CHGNet 0.3.0 (machine-learned potential) run on InNaO in P4/mmm, +1.5% (001) biaxial strain finished: energy relative to the unstrained structure = 1.588 meV per atom, avg. in-plane stress (+ = tension) = 0.929 GPa
DFT (PBE) run on VN in P4/nmm, at 2 GPa finished: relative volume change = -0.679 %
GLLB-SC run on muriate of potash, under 3 GPa pressure finished: hole effective mass mh* harmonically averaged over directions = 1.788 mₑ
r2SCAN meta-GGA run on TiNbGe2Si2 in F222, on the lattice of TiVGe2Si2 finished: avg. NN distance rNN = 2.530 angstrom, ⟨dNN⟩ (Nb site, 10-fold coordination) = 2.687 angstrom